Relaxed structures from a DFT study of these cases:
- an O vacancy with added 2 H near the interface of SiO2 on relaxed Si0.25Ge0.75(001)
- an O vacancy near the interface of SiO2 on relaxed Si0.25Ge0.75(001)

They can include metastable forms and reference structures, such as a clean host or a free molecule. Learned potentials proposed many of the starting structures, and made any amorphous part.

A periodic cell (Ge70H6O71Si66, charge +1, net moment 1 μB), relaxed in r2SCAN:
213
Lattice="11.2212 0 0 0 11.2212 0 0.0683 0.5976 30.4881" pbc="T T T"
O 10.671 5.466 0.11
O 11.199 0.359 0.323
O 3.583 11.127 0.419
Ge 6.7 1.15 0.484
Ge 1.734 7.405 0.513
O 5.371 9.289 0.469
Si 4.832 4.816 0.702
Si 6.709 6.381 0.734
Si 10.136 10.407 0.769
Si 1.002 1.533 0.854
Si 9.659 4.46 0.891
Si 5.897 8.359 1.719
Si 2.79 0.372 1.811
Ge 5.699 2.916 1.903
Ge 2.946 5.78 1.884
Ge 0.126 8.649 1.925
Ge 8.378 0.162 2.007
Ge 11.036 3.012 2.167
Ge 8.345 5.737 2.316
Ge 4.214 1.579 3.317
Ge 1.481 4.377 3.338
Ge 4.333 7.229 3.293
Ge 7.085 9.793 3.308
Ge 1.608 10.008 3.299
Ge 9.903 7.258 3.398
Ge 9.716 1.544 3.542
Ge 7.047 4.16 3.567
Si 2.855 2.963 4.747
Si 2.934 8.589 4.731
Ge 0.061 11.31 4.748
Ge 5.619 11.272 4.675
Ge 5.602 5.698 4.784
Ge 0.057 5.761 4.769
Si 8.508 8.572 4.812
Si 8.445 2.901 4.991
Ge 1.468 1.546 6.125
Ge 7.1 7.112 6.13
Ge 1.502 7.185 6.118
Si 4.26 9.927 6.14
Ge 7.015 1.441 6.19
Si 4.205 4.312 6.164
Si 9.886 4.338 6.186
Si 9.883 9.928 6.169
Ge 5.604 2.9 7.55
Ge 2.845 5.718 7.547
Ge 5.659 8.529 7.514
Ge 2.871 11.319 7.537
Ge 0.051 2.931 7.55
Ge 8.489 5.705 7.576
Ge 0.051 8.538 7.558
Ge 8.483 11.289 7.571
Ge 4.23 1.507 9.008
Ge 9.871 1.513 8.973
Ge 1.464 4.297 8.985
Ge 7.075 4.261 8.974
Ge 4.254 7.129 8.957
Ge 9.868 7.126 9.004
Ge 1.482 9.907 8.994
Ge 7.081 9.871 8.976
Si 2.856 2.922 10.38
Si 8.492 2.886 10.367
Ge 0.033 5.666 10.402
Ge 5.632 5.679 10.361
Si 2.886 8.507 10.377
Si 8.46 8.511 10.38
Ge 0.042 11.304 10.4
Ge 5.657 11.273 10.381
Si 4.228 4.285 11.742
Si 9.835 9.876 11.729
Ge 1.484 1.53 11.782
Ge 7.123 1.466 11.753
Si 9.844 4.247 11.755
Ge 1.499 7.079 11.761
Ge 7.054 7.101 11.752
Si 4.259 9.868 11.755
Ge 5.658 2.903 13.068
Ge 8.456 5.647 13.116
Ge 11.219 8.471 13.077
Ge 2.91 11.285 13.138
Ge 11.248 2.912 13.193
Ge 2.877 5.638 13.219
Ge 5.617 8.48 13.189
Ge 8.505 11.239 13.194
Ge 1.41 9.875 14.448
Ge 4.364 1.49 14.538
Ge 7.022 4.278 14.54
Ge 9.862 7.023 14.528
Ge 9.887 1.471 14.619
Ge 7.101 9.795 14.617
Ge 1.45 4.252 14.688
Ge 4.213 7.093 14.676
Si 8.412 2.877 15.884
Si 2.69 8.5 15.94
Si 2.878 2.755 15.965
Si 8.516 8.377 15.978
Ge 0.096 11.245 16.021
Ge 5.766 11.27 16.004
Ge 5.659 5.659 16.067
Ge 0.042 5.75 16.098
Ge 3.746 10.316 17.045
Si 2.054 0.839 17.182
Si 10.264 9.429 17.194
Si 7.231 1.469 17.319
Si 4.229 4.158 17.289
Si 0.839 7.77 17.262
Ge 9.833 4.117 17.359
Si 7.277 6.907 17.353
H 10.756 3.117 18.076
O 8.459 0.902 18.292
O 3.244 4.999 18.355
H 5.607 9.188 18.429
Si 5.585 2.649 18.484
H 3.966 9.942 18.531
O 6.524 9.202 18.74
O 9.789 9.889 18.72
O 1.97 0.939 18.842
Si 8.746 5.719 18.762
O 1.075 7.6 18.907
O 4.529 1.638 19.235
Si 9.085 11.165 19.438
O 0.792 5.08 19.493
O 9.882 6.639 19.506
O 6.434 3.474 19.633
Si 2.35 4.665 19.664
Si 3.028 1.638 19.851
Si 0.257 6.576 19.856
O 2.48 3.131 20.064
Si 6.7 9.609 20.297
O 10.168 0.665 20.427
O 7.968 5.293 20.448
O 7.838 10.733 20.39
Si 6.544 4.428 20.888
O 2.836 5.509 20.943
O 5.273 10.096 20.911
O 5.421 5.55 20.97
H 8.142 6.057 21.029
O 4.063 7.774 21.217
O 7.178 8.325 21.202
O 3.152 0.969 21.294
O 0.493 6.902 21.406
Si 4.094 6.215 21.612
Si 4.42 9.17 21.948
Si 10.547 11.473 21.958
O 10.043 9.941 22.127
O 6.708 3.59 22.228
O 0.899 11.495 22.328
O 3.052 9.857 22.415
Si 2.493 11.383 22.515
Si 6.938 8.202 22.815
O 9.768 1.223 22.985
Si 0.322 6.696 22.995
O 7.06 6.614 23.123
O 4.065 5.993 23.208
O 5.47 8.816 23.16
O 10.939 5.244 23.38
O 10.364 7.685 23.438
Si 9.682 9.123 23.468
O 8.075 8.999 23.62
Si 6.425 3.14 23.775
O 1.71 6.954 23.794
O 3.01 0.705 23.936
O 5.072 2.298 23.961
O 7.608 2.15 24.188
Si 9.182 1.874 24.341
Si 3.07 6.351 24.451
O 9.909 3.266 24.628
O 6.371 4.521 24.622
Si 7.142 5.944 24.623
Si 10.109 4.846 24.72
O 10.275 9.859 24.733
Si 4.058 1.452 24.91
O 8.702 5.641 24.879
O 2.771 5.016 25.292
O 3.82 7.416 25.41
O 9.379 0.913 25.616
O 6.452 7.032 25.612
O 3.195 2.49 25.778
O 4.824 11.673 25.942
O 10.994 5.189 26.015
Si 10.26 10.841 25.983
O 0.588 11.219 26.215
Si 3.231 3.957 26.422
Si 5.117 7.637 26.371
O 5.181 9.207 26.763
O 4.694 4.293 27.006
Si 4.517 10.638 27.177
O 9.652 10.082 27.273
O 2.904 10.524 27.291
Si 10.782 5.123 27.612
Si 1.464 11.178 27.572
O 2.257 3.964 27.688
O 5.003 6.786 27.742
O 9.279 5.627 27.959
O 1.535 1.469 28.085
O 11.016 3.603 28.172
Si 5.271 5.241 28.179
O 6.837 4.84 28.273
O 0.636 6.152 28.26
Si 1.273 2.993 28.507
O 0.678 10.238 28.632
O 5.05 11.146 28.638
Si 10.354 9.721 28.685
O 10.386 8.151 29.006
Si 8.102 5.468 29.054
O 4.565 5.015 29.614
Si 0.249 7.061 29.554
H 7.455 2.299 29.728
O 7.564 6.858 29.738
O 9.54 10.473 29.856
O 1.585 3.051 30.083
O 8.678 4.486 30.23
Si 5.111 11.326 30.277
H 2.803 9.016 30.449

A periodic cell (Ge70H6O71Si66, charge +2), relaxed in r2SCAN:
213
Lattice="11.2212 0 0 0 11.2212 0 0.0683 0.5976 30.4881" pbc="T T T"
O 10.607 5.533 0.079
O 11.173 0.305 0.358
O 3.596 11.117 0.438
Ge 6.704 1.157 0.495
Ge 1.699 7.412 0.485
O 5.391 9.288 0.463
Si 4.822 4.813 0.707
Si 6.704 6.376 0.726
Si 0.998 1.479 0.821
Si 10.114 10.367 0.837
Si 9.656 4.48 0.874
Si 5.906 8.361 1.717
Si 2.791 0.366 1.821
Ge 5.697 2.922 1.914
Ge 2.933 5.8 1.869
Ge 8.369 0.175 2.035
Ge 0.129 8.631 1.962
Ge 11.067 3.026 2.107
Ge 8.341 5.738 2.314
Ge 4.208 1.589 3.324
Ge 1.483 4.388 3.326
Ge 4.328 7.245 3.285
Ge 7.078 9.802 3.322
Ge 1.614 10.009 3.313
Ge 9.893 7.253 3.416
Ge 9.738 1.581 3.52
Ge 7.045 4.174 3.575
Ge 0.068 0.116 4.742
Si 2.858 2.986 4.749
Si 2.946 8.603 4.742
Ge 5.617 11.286 4.684
Ge 5.601 5.722 4.784
Ge 0.059 5.764 4.772
Si 8.509 8.591 4.822
Si 8.463 2.924 4.985
Ge 1.471 1.571 6.129
Ge 7.097 7.141 6.141
Ge 1.506 7.2 6.116
Ge 7.028 1.464 6.182
Si 4.208 4.339 6.167
Si 9.891 4.359 6.199
Si 4.264 9.95 6.154
Si 9.89 9.957 6.166
Ge 5.62 2.93 7.545
Ge 5.666 8.566 7.532
Ge 2.879 11.351 7.542
Ge 0.06 2.959 7.561
Ge 2.852 5.748 7.554
Ge 8.495 5.738 7.581
Ge 0.064 8.568 7.552
Ge 8.495 11.321 7.571
Ge 4.241 1.548 9.008
Ge 9.876 1.546 8.983
Ge 1.472 4.332 8.994
Ge 7.082 4.296 8.979
Ge 4.256 7.166 8.968
Ge 9.877 7.168 9.004
Ge 1.491 9.939 8.995
Ge 7.093 9.92 8.988
Si 8.504 2.933 10.379
Si 2.873 2.965 10.387
Ge 0.041 5.709 10.407
Ge 5.64 5.716 10.364
Si 2.894 8.551 10.392
Si 8.474 8.558 10.384
Ge 0.058 11.342 10.401
Ge 5.675 11.335 10.395
Ge 7.066 7.143 11.745
Si 9.849 9.927 11.732
Ge 7.128 1.545 11.786
Ge 1.497 1.575 11.781
Si 4.237 4.334 11.755
Si 9.857 4.295 11.769
Ge 1.503 7.118 11.777
Si 4.278 9.924 11.754
Ge 5.669 2.998 13.123
Ge 8.458 5.696 13.126
Ge 11.225 8.522 13.086
Ge 2.939 11.349 13.135
Ge 0.054 2.967 13.201
Ge 2.885 5.673 13.237
Ge 5.635 8.524 13.176
Ge 8.536 11.313 13.192
Ge 1.443 9.925 14.419
Ge 9.879 7.049 14.536
Ge 4.366 1.567 14.563
Ge 9.904 1.552 14.631
Ge 7.033 4.388 14.621
Ge 7.124 9.855 14.577
Ge 1.476 4.28 14.725
Ge 4.225 7.153 14.666
Si 8.418 2.944 15.927
Si 2.71 8.545 15.915
Si 8.561 8.475 15.953
Ge 0.151 11.316 15.972
Ge 5.8 11.323 15.964
Si 2.914 2.819 16.051
Ge 0.068 5.797 16.116
Ge 5.639 5.802 16.174
Ge 3.819 10.329 17.007
Si 10.362 9.487 17.115
Si 2.101 0.828 17.183
Si 7.218 1.505 17.319
Si 0.877 7.811 17.255
Si 4.235 4.262 17.411
Ge 9.786 4.257 17.395
Si 7.273 7.143 17.461
H 5.598 8.812 18.177
O 8.434 0.892 18.284
H 10.64 3.313 18.252
Si 5.59 2.685 18.524
O 3.242 5.054 18.511
H 4.107 9.912 18.47
O 6.416 8.44 18.584
O 9.935 9.928 18.655
O 1.984 0.785 18.843
Si 8.728 5.831 18.885
O 1.05 7.7 18.912
O 4.466 1.714 19.225
Si 9.069 11.092 19.36
O 0.771 5.219 19.609
O 9.861 6.738 19.635
O 6.519 3.353 19.714
Si 2.959 1.632 19.821
Si 2.274 4.64 19.752
O 2.223 3.057 19.895
Si 0.257 6.727 19.93
O 7.757 10.365 20.023
Si 6.696 9.199 20.109
O 9.996 0.62 20.466
O 7.975 5.258 20.499
O 5.25 9.726 20.583
Si 6.582 4.322 20.963
O 5.388 5.377 20.985
O 7.19 8.002 21.076
O 2.804 5.22 21.16
H 8.179 5.952 21.153
O 3.942 7.551 21.221
O 3.146 1.046 21.295
O 0.51 7.152 21.456
Si 4.077 6.014 21.7
Si 4.387 8.996 21.782
Si 10.532 11.456 21.964
O 3.112 9.84 22.228
O 9.936 9.966 22.172
O 0.913 11.381 22.222
O 6.812 3.521 22.312
Si 2.515 11.344 22.449
Si 6.91 7.973 22.704
O 9.911 1.268 23.025
O 5.494 8.723 22.962
O 6.942 6.406 23.094
Si 0.426 6.908 23.055
O 4.175 5.88 23.299
O 10.918 5.503 23.367
O 8.096 8.674 23.478
Si 9.621 9.173 23.538
O 1.877 6.982 23.74
O 10.712 8.026 23.726
O 3.045 0.614 23.887
Si 6.526 3.023 23.853
O 5.14 2.218 23.969
O 7.674 1.971 24.247
Si 9.288 1.96 24.346
O 9.757 3.481 24.346
Si 3.143 6.321 24.491
O 6.539 4.386 24.739
Si 10.091 5.001 24.671
Si 7.14 5.889 24.655
O 9.655 10.131 24.787
Si 4.071 1.393 24.881
O 8.729 5.854 24.886
O 2.751 5.013 25.326
O 3.846 7.414 25.44
O 6.427 6.991 25.599
O 9.745 1.256 25.725
O 3.201 2.47 25.689
O 4.803 11.627 25.945
O 10.977 5.137 25.997
Si 10.206 10.954 26.028
O 0.6 10.849 26.104
Si 3.216 3.906 26.407
Si 5.134 7.615 26.41
O 5.21 9.182 26.805
O 4.667 4.251 27.019
Si 4.52 10.61 27.201
O 2.909 10.472 27.317
O 9.58 10.307 27.367
Si 1.429 11.062 27.491
O 2.213 3.873 27.642
Si 10.752 5.097 27.598
O 1.348 1.41 27.817
O 5.013 6.746 27.763
O 9.248 5.606 27.933
O 10.966 3.582 28.166
Si 5.255 5.194 28.193
O 0.609 6.125 28.243
O 6.82 4.795 28.284
Si 1.202 2.892 28.413
O 5.049 11.152 28.646
Si 10.316 9.758 28.704
O 0.654 10.24 28.65
O 10.362 8.161 28.878
Si 8.086 5.447 29.046
Si 0.207 7.085 29.497
O 4.547 4.981 29.628
H 7.467 2.303 29.742
O 7.547 6.84 29.724
O 9.515 10.394 29.945
O 1.592 2.853 29.97
O 8.676 4.48 30.226
Si 5.12 11.329 30.287
H 2.771 9.034 30.446

A periodic cell (Ge70H6O71Si66), relaxed in r2SCAN:
213
Lattice="11.2212 0 0 0 11.2212 0 0.0683 0.5976 30.4881" pbc="T T T"
O 10.657 5.471 0.106
O 11.198 0.364 0.314
O 3.573 11.122 0.413
Ge 6.69 1.142 0.479
Ge 1.73 7.402 0.52
O 5.36 9.283 0.467
Si 4.827 4.817 0.696
Si 6.703 6.381 0.739
Si 1 1.54 0.846
Si 10.134 10.412 0.762
Si 9.65 4.46 0.889
Si 5.889 8.357 1.722
Si 2.782 0.37 1.808
Ge 5.69 2.911 1.896
Ge 2.941 5.774 1.887
Ge 0.118 8.65 1.924
Ge 8.373 0.156 2.004
Ge 11.028 3.01 2.164
Ge 8.337 5.731 2.318
Ge 4.208 1.571 3.315
Ge 1.475 4.37 3.341
Ge 4.328 7.223 3.297
Ge 7.08 9.786 3.309
Ge 1.601 10.005 3.3
Ge 9.898 7.252 3.401
Ge 9.711 1.537 3.541
Ge 7.039 4.151 3.566
Si 2.848 2.952 4.749
Si 2.926 8.581 4.733
Ge 5.613 11.264 4.679
Ge 5.596 5.687 4.788
Ge 0.051 5.754 4.774
Si 8.5 8.562 4.815
Ge 0.053 11.303 4.753
Si 8.438 2.89 4.991
Ge 1.463 1.535 6.131
Ge 7.096 7.097 6.135
Ge 1.496 7.175 6.125
Si 4.254 9.916 6.144
Ge 7.01 1.429 6.196
Si 4.198 4.299 6.167
Si 9.88 4.325 6.189
Si 9.876 9.916 6.173
Ge 5.653 8.512 7.518
Ge 2.864 11.305 7.545
Ge 0.044 2.918 7.556
Ge 5.596 2.886 7.558
Ge 2.839 5.702 7.553
Ge 8.483 5.688 7.584
Ge 0.043 8.524 7.566
Ge 8.476 11.273 7.578
Ge 4.226 1.489 9.018
Ge 9.867 1.495 8.981
Ge 7.069 4.243 8.984
Ge 1.458 4.282 8.993
Ge 4.251 7.11 8.964
Ge 9.863 7.108 9.014
Ge 7.075 9.85 8.982
Ge 1.474 9.891 9.004
Si 2.849 2.904 10.389
Si 8.483 2.861 10.377
Ge 0.029 5.648 10.413
Ge 5.629 5.661 10.374
Si 2.88 8.486 10.383
Si 8.452 8.489 10.392
Ge 5.65 11.248 10.39
Ge 0.033 11.286 10.414
Si 9.828 9.851 11.744
Ge 7.12 1.429 11.762
Ge 1.48 1.509 11.793
Si 9.836 4.227 11.76
Si 4.224 4.262 11.752
Ge 1.497 7.063 11.773
Ge 7.047 7.083 11.773
Si 4.252 9.842 11.767
Ge 5.656 2.869 13.067
Ge 8.455 5.624 13.129
Ge 11.214 8.448 13.094
Ge 11.236 2.888 13.199
Ge 2.88 5.626 13.228
Ge 5.607 8.46 13.216
Ge 8.487 11.196 13.22
Ge 2.901 11.258 13.151
Ge 4.372 1.446 14.544
Ge 7.011 4.243 14.532
Ge 9.848 7.016 14.546
Ge 1.405 9.853 14.477
Ge 9.88 1.434 14.625
Ge 1.444 4.237 14.679
Ge 4.216 7.061 14.71
Ge 7.101 9.743 14.672
Si 2.866 2.721 15.932
Si 8.41 2.851 15.872
Si 8.47 8.273 16.044
Si 2.696 8.494 15.974
Ge 5.747 11.227 16.049
Ge 5.704 5.631 16.067
Ge 0.037 5.73 16.092
Ge 0.076 11.214 16.051
Ge 3.741 10.293 17.132
Si 2.048 0.833 17.186
Si 4.224 4.13 17.229
Si 10.208 9.404 17.227
Si 7.23 1.453 17.322
Ge 9.829 4.093 17.342
Si 0.822 7.76 17.264
Si 7.098 6.976 17.507
H 10.765 3.087 18.035
O 8.465 0.927 18.312
O 3.222 4.973 18.281
H 6.47 8.682 18.396
Si 5.571 2.64 18.457
H 3.915 9.951 18.614
Si 8.716 5.731 18.665
O 1.952 1.042 18.84
O 6.538 9.616 18.775
O 9.749 9.898 18.756
O 1.071 7.564 18.906
O 4.538 1.624 19.236
O 0.799 5.038 19.485
O 9.873 6.605 19.453
Si 9.087 11.203 19.47
O 6.384 3.508 19.597
Si 2.378 4.69 19.629
Si 0.237 6.53 19.828
Si 3.042 1.674 19.858
O 2.586 3.191 20.133
Si 6.71 9.797 20.35
O 10.234 0.682 20.414
O 7.992 5.245 20.425
O 7.878 10.898 20.526
O 2.862 5.641 20.832
Si 6.543 4.452 20.851
O 5.449 5.6 20.967
H 8.218 5.993 21.004
O 5.302 10.249 21.046
O 4.131 7.86 21.207
O 7.163 8.451 21.198
O 3.131 0.973 21.29
O 0.448 6.852 21.388
Si 4.117 6.293 21.558
Si 4.452 9.239 21.988
Si 10.562 11.495 21.953
O 10.075 9.958 22.134
O 6.68 3.592 22.188
O 0.899 11.524 22.374
O 3.052 9.872 22.455
Si 2.494 11.399 22.525
Si 6.951 8.264 22.802
O 9.759 1.248 22.965
Si 0.289 6.675 22.975
O 7.093 6.669 23.101
O 4.032 6.031 23.152
O 5.48 8.838 23.208
O 10.912 5.224 23.38
O 10.331 7.67 23.41
Si 9.697 9.13 23.459
O 8.089 9.047 23.627
Si 6.411 3.172 23.737
O 1.672 6.944 23.784
O 3.014 0.728 23.944
O 5.072 2.316 23.96
O 7.61 2.21 24.174
Si 9.171 1.88 24.326
Si 3.054 6.359 24.411
O 6.331 4.565 24.564
Si 7.133 5.972 24.585
O 9.93 3.244 24.678
Si 10.095 4.834 24.726
O 10.323 9.823 24.74
Si 4.066 1.469 24.909
O 8.678 5.614 24.874
O 2.78 5.015 25.256
O 3.802 7.415 25.386
O 9.327 0.871 25.572
O 6.445 7.046 25.591
O 3.202 2.497 25.788
O 4.835 11.691 25.942
O 10.98 5.211 26.013
Si 10.248 10.835 25.964
O 0.558 11.274 26.214
Si 5.103 7.645 26.339
Si 3.23 3.974 26.405
O 5.159 9.214 26.739
O 4.691 4.312 26.996
Si 4.506 10.646 27.161
O 9.648 10.081 27.263
O 2.89 10.547 27.258
Si 10.776 5.136 27.609
Si 1.455 11.204 27.556
O 2.251 3.987 27.671
O 4.996 6.803 27.721
O 9.275 5.638 27.962
O 1.546 1.488 28.087
O 11.015 3.616 28.166
Si 5.265 5.262 28.166
O 6.83 4.856 28.268
O 0.631 6.162 28.261
Si 1.276 3.014 28.499
O 0.677 10.252 28.613
O 5.031 11.134 28.633
Si 10.355 9.73 28.673
O 10.389 8.163 29.005
Si 8.096 5.476 29.053
O 4.559 5.037 29.602
Si 0.245 7.067 29.556
H 7.445 2.29 29.721
O 7.56 6.865 29.741
O 9.541 10.485 29.844
O 1.583 3.066 30.078
O 8.669 4.488 30.225
Si 5.099 11.318 30.272
H 2.797 9.011 30.45

A periodic cell (Ge70H6O71Si66), relaxed in r2SCAN:
213
Lattice="11.2212 0 0 0 11.2212 0 0.0683 0.5976 30.4881" pbc="T T T"
O 10.577 5.543 0.059
O 11.151 0.34 0.34
O 3.572 11.136 0.427
Ge 6.681 1.178 0.498
Ge 1.672 7.425 0.469
O 5.364 9.3 0.463
Si 4.801 4.812 0.708
Si 6.682 6.383 0.71
Si 0.979 1.502 0.84
Si 10.098 10.396 0.828
Si 9.638 4.492 0.875
Si 5.887 8.369 1.714
Si 2.772 0.378 1.82
Ge 5.679 2.939 1.928
Ge 2.91 5.815 1.854
Ge 0.109 8.655 1.949
Ge 8.352 0.198 2.03
Ge 11.044 3.047 2.118
Ge 8.319 5.757 2.304
Ge 4.184 1.606 3.324
Ge 1.462 4.416 3.324
Ge 4.304 7.261 3.273
Ge 7.055 9.824 3.31
Ge 1.593 10.027 3.308
Ge 9.869 7.279 3.405
Ge 9.711 1.602 3.523
Ge 7.026 4.198 3.578
Ge 0.046 0.139 4.738
Si 2.835 3.011 4.743
Si 2.924 8.622 4.735
Ge 5.598 11.31 4.68
Ge 5.577 5.747 4.779
Ge 0.038 5.795 4.766
Si 8.486 8.619 4.809
Si 8.441 2.948 4.988
Ge 1.445 1.602 6.12
Ge 1.48 7.229 6.116
Ge 7.071 7.174 6.125
Si 4.24 9.976 6.141
Ge 7.001 1.491 6.185
Si 4.181 4.367 6.162
Si 9.868 4.39 6.191
Si 9.863 9.983 6.159
Ge 2.857 0.162 7.527
Ge 5.592 2.964 7.543
Ge 0.034 8.601 7.55
Ge 5.642 8.596 7.521
Ge 0.037 2.991 7.554
Ge 2.826 5.776 7.553
Ge 8.467 5.777 7.562
Ge 8.47 11.347 7.571
Ge 4.21 1.578 8.999
Ge 9.85 1.583 8.975
Ge 7.053 4.349 8.96
Ge 1.442 4.365 8.994
Ge 4.231 7.204 8.959
Ge 9.84 7.201 8.995
Ge 7.06 9.945 8.983
Ge 1.466 9.98 8.98
Si 8.476 2.99 10.348
Si 2.847 2.996 10.382
Ge 11.222 5.747 10.396
Ge 5.616 5.763 10.36
Si 2.862 8.59 10.374
Si 8.44 8.585 10.386
Ge 0.041 11.384 10.39
Ge 5.644 11.369 10.383
Ge 7.089 1.614 11.733
Si 4.209 4.375 11.74
Ge 1.459 7.167 11.749
Si 4.242 9.96 11.747
Si 9.827 9.97 11.708
Ge 1.471 1.614 11.787
Si 9.817 4.337 11.763
Ge 7.032 7.179 11.768
Ge 5.66 3.053 13.106
Ge 8.418 5.71 13.146
Ge 11.18 8.551 13.08
Ge 2.911 11.386 13.144
Ge 8.511 11.405 13.11
Ge 11.243 3.017 13.198
Ge 2.844 5.732 13.192
Ge 5.586 8.571 13.185
Ge 1.401 9.957 14.421
Ge 4.342 1.635 14.548
Ge 9.805 7.116 14.544
Ge 7.144 9.95 14.482
Ge 9.875 1.584 14.616
Ge 1.448 4.349 14.707
Ge 6.974 4.424 14.663
Ge 4.189 7.139 14.659
Si 8.398 2.966 15.917
Si 8.426 8.513 15.92
Si 2.686 8.575 15.902
Ge 5.784 11.357 15.911
Si 2.882 2.87 16.029
Ge 0.117 11.348 15.975
Ge 11.244 5.855 16.09
Ge 5.678 5.934 16.203
Ge 3.868 10.311 16.995
Si 2.119 0.836 17.121
Si 6.337 8.194 17.09
Si 10.254 9.511 17.066
Si 0.814 7.872 17.229
Si 7.206 1.514 17.305
Si 4.26 4.315 17.339
Ge 9.852 4.214 17.383
H 10.824 3.234 18.057
O 8.401 0.908 18.303
Si 5.593 2.728 18.482
O 3.291 5.047 18.516
H 4.088 10.034 18.486
H 7.617 6.245 18.614
O 9.867 9.932 18.629
O 6.703 8.4 18.714
O 2.003 0.81 18.794
O 0.988 7.741 18.896
Si 8.836 5.579 19.08
O 4.478 1.786 19.241
Si 9.03 11.092 19.372
O 0.847 5.244 19.632
O 6.53 3.404 19.684
O 9.887 6.641 19.73
Si 2.962 1.641 19.79
Si 2.337 4.633 19.752
O 2.21 3.056 19.914
Si 0.288 6.733 19.936
Si 6.768 9.17 20.103
O 7.764 10.431 20.143
O 10.027 0.606 20.451
O 5.313 9.701 20.633
O 8.155 5.016 20.723
Si 6.62 4.271 21.001
O 5.509 5.413 21.051
O 2.911 5.174 21.165
O 7.279 8.056 21.193
O 3.126 1.019 21.261
O 3.971 7.539 21.275
H 8.396 5.678 21.395
O 0.573 7.162 21.467
Si 4.154 6.005 21.716
Si 4.447 8.991 21.803
Si 10.532 11.428 21.943
O 3.151 9.825 22.248
O 9.906 9.952 22.183
O 0.91 11.325 22.229
O 6.733 3.411 22.332
Si 2.521 11.315 22.42
Si 6.945 7.995 22.77
O 9.921 1.254 23.012
O 5.505 8.707 23.036
Si 0.445 6.912 23.055
O 6.97 6.418 23.166
O 4.205 5.851 23.324
O 10.907 5.517 23.368
O 8.107 8.672 23.627
Si 9.63 9.172 23.56
O 10.734 8.029 23.731
O 1.882 6.948 23.776
O 3.023 0.616 23.869
Si 6.52 2.981 23.889
O 5.132 2.195 24.056
O 7.68 1.934 24.276
Si 9.297 1.952 24.322
O 9.733 3.485 24.293
Si 3.161 6.286 24.495
Si 10.091 4.99 24.667
Si 7.152 5.87 24.699
O 6.57 4.356 24.758
O 9.749 10.158 24.787
Si 4.034 1.351 24.899
O 8.742 5.838 24.948
O 2.77 4.969 25.324
O 3.845 7.374 25.469
O 9.79 1.289 25.716
O 3.165 2.414 25.737
O 6.431 6.936 25.683
O 10.983 5.072 25.998
Si 10.25 10.991 26.031
O 4.755 11.563 25.953
O 0.639 10.891 26.152
Si 3.211 3.869 26.416
Si 5.123 7.573 26.448
O 5.198 9.139 26.858
O 4.666 4.199 27.032
Si 4.51 10.573 27.231
O 9.593 10.347 27.362
O 2.906 10.431 27.4
Si 10.743 5.076 27.596
Si 1.443 11.064 27.554
O 2.208 3.88 27.655
O 4.967 6.703 27.801
O 1.389 1.407 27.905
O 9.236 5.58 27.927
O 10.968 3.573 28.194
Si 5.237 5.151 28.207
O 0.582 6.133 28.227
O 6.808 4.775 28.29
Si 1.212 2.906 28.452
Si 10.296 9.773 28.705
O 0.638 10.24 28.689
O 5.06 11.159 28.652
O 10.33 8.172 28.858
Si 8.073 5.437 29.044
Si 0.178 7.096 29.48
O 4.534 4.922 29.641
H 7.425 2.317 29.731
O 7.533 6.837 29.708
O 9.49 10.411 29.941
O 1.594 2.906 30.01
O 8.661 4.478 30.23
Si 5.105 11.345 30.294
H 2.744 9.039 30.413
